Q: What does r2SCAN meta-GGA give for CaB<sub>5</sub>O<sub>7</sub>F<sub>3</sub> in Cmc2<sub>1</sub>, orthorhombic?
A: The ∂E<sub>g</sub>/∂p is 106 meV/GPa, the calculated bandgap volume deformation potential α<sub>V</sub> is -4.87 eV, the calculated V(∂E<sub>g</sub>^dir/∂V) is -4.87 eV and the K is 45.9 GPa.

Task: estimate the r²SCAN+rVV10 result for C<sub>18</sub>H<sub>12</sub>N<sub>2</sub>NiS<sub>2</sub> in P2<sub>1</sub>/c, monoclinic.
Answer: ∂E<sub>g</sub>/∂p -97.6 meV/GPa, calculated bandgap volume deformation potential α<sub>V</sub> 1.68 eV, calculated V(∂E<sub>g</sub>^dir/∂V) 1.43 eV, log-log slope of magnetic moment versus volume -0.06 and K 17.2 GPa

Task: estimate the r2SCAN meta-GGA result for MgGa<sub>2</sub>S<sub>4</sub> in C2/c, monoclinic.
Answer: ∂E<sub>g</sub>/∂p 52.8 meV/GPa, calculated bandgap volume deformation potential α<sub>V</sub> -2.30 eV, calculated V(∂E<sub>g</sub>^dir/∂V) -2.30 eV and K 43.5 GPa

Task: estimate the r2SCAN meta-GGA result for Sr<sub>2</sub>IrO<sub>5</sub> in Pnma, orthorhombic.
Answer: ∂E<sub>g</sub>/∂p -9.4 meV/GPa, calculated bandgap volume deformation potential α<sub>V</sub> 0.92 eV, calculated V(∂E<sub>g</sub>^dir/∂V) 1.28 eV, log-log slope of magnetic moment versus volume 0.10 and K 98.3 GPa

Task: estimate the r2SCAN meta-GGA result for CaCN<sub>2</sub> in R-3m, rhombohedral.
Answer: ∂E<sub>g</sub>/∂p 44.3 meV/GPa, calculated bandgap volume deformation potential α<sub>V</sub> -3.11 eV and K 70.2 GPa

In experiments on CaWO4 (scheelite, I41/a), the pressure slope of the gap is -2.1 meV/GPa (direct gap) and the bulk modulus is 76.5 GPa (single crystal, 298 K, adiabatic).
Task: estimate the r2SCAN meta-GGA result for CaWO4 in I41/amd.
Answer: ∂E<sub>g</sub>/∂p 0.6 meV/GPa, calculated bandgap volume deformation potential α<sub>V</sub> -0.04 eV, calculated V(∂E<sub>g</sub>^dir/∂V) -0.04 eV and K 80.7 GPa

Q: What does r2SCAN meta-GGA give for double perovskite Na<sub>2</sub>LiAlH<sub>6</sub>?
A: The ∂E<sub>g</sub>/∂p is 97.9 meV/GPa, the calculated bandgap volume deformation potential α<sub>V</sub> is -3.62 eV, the calculated V(∂E<sub>g</sub>^dir/∂V) is -0.12 eV and the K is 37.0 GPa.

Q: What does r²SCAN+U give for Na<sub>2</sub>NiFeF<sub>7</sub> in Imma, orthorhombic?
A: The ∂E<sub>g</sub>/∂p is -40.4 meV/GPa, the calculated bandgap volume deformation potential α<sub>V</sub> is 2.65 eV, the calculated V(∂E<sub>g</sub>^dir/∂V) is 2.65 eV, the log-log slope of magnetic moment versus volume is 0.03 and the K is 65.6 GPa.